DFT results

Q: What does r2SCAN give for Ti3SbN3 (No. 123) (spin polarisation off)?
A: The volume is 12.7 Å³/atom.

Q: What does r²SCAN+rVV10 give for OsSbO5 (No. 14)?
A: The magnetic moment is 0.00 μB/atom.

Q: What does r2SCAN give for Sc2WMn6 (No. 141)?
A: The density is 7.24 g/cm³, the energy above competing phases is 123 meV/atom, the cohesive energy is 3.91 eV/atom and the states at Fermi level is 0.90 per eV per atom.

Q: What does PBEsol give for Ti3VN4 (No. 221)?
A: The density is 5.71 g/cm³, the energy above competing phases is 57 meV/atom and the states at Fermi level is 0.42 per eV per atom.

Q: What does r²SCAN+rVV10 give for LaYNi2Te5 (Cmcm)?
A: The volume is 24.6 Å³/atom.

Q: What does r2SCAN give for Li2IrTeSe5 (No. 31)?
A: The formation energy is -0.58 eV/atom.

Task: estimate the r²SCAN+U+rVV10 result for MnRhO2(SeO3) (No. 14).
Answer: largest atomic moment 3.35 μB, magnetisation 0.00 T and lead of parallel spins over the best other order -26 meV per magnetic atom

Q: What does r2SCAN give for RuSi3 (No. 4)?
A: The density is 4.75 g/cm³, the energy above competing phases is 119 meV/atom, the cohesive energy is 5.38 eV/atom and the states at Fermi level is 0.08 per eV per atom.